{"formula": "HfNb2Si3", "sg": "Cmmm", "xc": "PW91", "density of states within about 0.2 eV of the Fermi level [states/eV per atom]": 0.495}
{"formula": "orthorhombic CdBe3SeTe3", "sg": "Pmm2, #25", "xc": "MACE-MPA-0 (machine-learned potential)", "shear modulus (Hill average) [GPa]": 31.69, "Young's modulus (Hill average) [GPa]": 81.29, "Poisson's ratio (Hill average)": 0.282, "longitudinal speed of sound in a polycrystal [km/s]": 4.527, "transverse speed of sound in a polycrystal [km/s]": 2.493, "elastic Debye temperature [K]": 284.9}